Calculated properties

Sn2SeS3 (Pm), n-type carriers; HSE06 with spin–orbit coupling; S at carrier concentration 1e+18 cm⁻³ and T = 300 K: -542 μV/K; S at carrier concentration 1e+19 cm⁻³ and T = 300 K: -346 μV/K; S at carrier concentration 1e+20 cm⁻³ and T = 300 K: -165 μV/K; S at carrier concentration 1e+21 cm⁻³ and T = 300 K: -47 μV/K